{"formula": "ordered ZnSn0.5Si0.5As2", "sg": "I-4", "xc": "DFT (r2SCAN)", "strongest Raman line [cm-1]": 193, "strongest Raman line percent of area": 24, "strongest Raman line efficiency [×10⁻⁹ per cm per sr]": 4300, "total Raman efficiency [×10⁻⁹ per cm per sr]": 18000, "mean electronic permittivity": 12.09}
{"formula": "Cu4SrAs2", "sg": "R-3m", "xc": "r2SCAN + spin-orbit coupling", "remark": "The undoped crystal's own electrons and holes change the coefficient by 10 μV/K or more up to 10²¹ per cm³ at 300 K, up to 10²¹ at 600 K and up to 10²¹ at 900 K, and the second set's often at heavier doping and lower temperature too. Those values, of which some even have their sign reversed, hang on the overlap, and on giving electrons and holes the same relaxation time. r2SCAN can close a real gap. HSE06 gives these bands no gap", "undoped carriers of each sign (300 K) [per cm³]": 1.3e+21, "undoped carriers of each sign (600 K) [per cm³]": 1.4e+21, "undoped carriers of each sign (900 K) [per cm³]": 1.5e+21}
{"formula": "Ti2ZrPb3O9", "sg": "Cm", "xc": "DFT (r2SCAN)", "highest phonon frequency [cm-1]": 823, "highest longitudinal phonon frequency at gamma [cm-1]": 821, "mean phonon frequency [cm-1]": 297, "Debye temperature of the mean phonon frequency [K]": 569, "widest phonon gap [cm-1]": 23, "zero point energy [meV/atom]": 55.2}
{"formula": "Ba2CaWO6", "sg": "Fm-3m", "case": "electrons", "xc": "r2SCAN + spin-orbit coupling", "Seebeck coefficient at 600 K (doping 1e+18 per cm³) [μV/K]": -697, "Seebeck coefficient at 600 K (doping 1e+19 per cm³) [μV/K]": -499, "Seebeck coefficient at 600 K (doping 1e+20 per cm³) [μV/K]": -304, "Seebeck coefficient at 600 K (doping 1e+21 per cm³) [μV/K]": -131}